First-principles data

compound & space group & system & functional & remark & result & experimental value \\
\hline
SbBO$_{3}$ & Pc & - & r2SCAN+D4 & - & volume 13.8 Å³/atom & - \\
NaMgH$_{3}$ & Pnma & - & a fit to the RPA's screening (on r2SCAN's bands) & - & inverse range of the screening 1.15 Å⁻¹ & - \\
Rb$_{2}$PtF$_{4}$ & I4/mmm & - & PBE & - & volume 22.8 Å³/atom & - \\
Cd2AuScTe4 & R-3m & - & r2SCAN & - & density 5.85 g/cm³; energy above competing phases 65 meV/atom; cohesive energy 3.02 eV/atom & - \\
Mn$_{5}$O$_{2}$(BO$_{3}$)$_{2}$ & C2 & - & r2SCAN+U & - & net magnetic moment 0.00 μB/atom & - \\
scheelite-type PbMoO$_{4}$ & - & - & r2SCAN+U & - & density 6.79 g/cm³; energy above competing phases -85 meV/atom & density = 7 g/cm³ (wulfenite) \\
ordered MnSe$_{0.5}$S$_{0.5}$ & R$\bar{3}$m & - & r2SCAN+rVV10 & - & volume 18.3 Å³/atom & - \\
double perovskite Ba$_{2}$TmNbO$_{6}$ & - & - & HSE06 & 4f levels left out & calculated least direct gap 4.50 eV & - \\
CsNbCl$_{6}$ & P6$_{3}$mc & - & r2SCAN+rVV10 & - & formation energy -1.83 eV/atom & - \\
HfNi$_{3}$Au$_{2}$ & Cc & no spin & r2SCAN & - & calculated band gap 0.00 eV & - \\
Rb2NiO3 & C2/m & - & r2SCAN+U & - & largest atomic moment 1.93 μB; magnetisation 0.00 T; lead of parallel spins over the best other order -3 meV per magnetic atom & - \\
Re2Be4C3 & P63/mmc & - & r2SCAN & - & volume 8.3 Å³/atom & - \\